SnCdCu2SeS3 (space group Cm), temperature: 300 by Boltzmann equation in PBEsol (remark: without scattering by electrons) → mean lattice thermal conductivity at 300 K by the Boltzmann equation in PBEsol 6.06 W/(m K), lattice thermal conductivity in its worst direction at 300 K by the Boltzmann equation in PBEsol 5.01 W/(m K), ratio of the best direction's lattice thermal conductivity to the worst's at 300 K by the Boltzmann equation in PBEsol 1.33
BaZnIn (space group Pnma) by DFT (r2SCAN) → density 6.06 g/cm³, energy above competing phases 45 meV/atom, cohesive energy 2.39 eV/atom, states at Fermi level 0.77 per eV per atom